Ag₅Pt (space group Pmmm) was studied in LDA, where its near-Fermi-level density of states (DOS, window half-width ≈ 0.2 eV) equals 0.282 states/eV per atom.